First-principles data

- InSc6YN8 (space group Cmmm), biaxial ε∥ = +1.5%, (001) plane: DFT (PBE) reciprocal of the direction-averaged inverse hole effective mass 0.378 m₀, strain energy per atom 6.808 meV atom⁻¹, average in-plane normal stress (+ tensile, − compressive) 6.004 GPa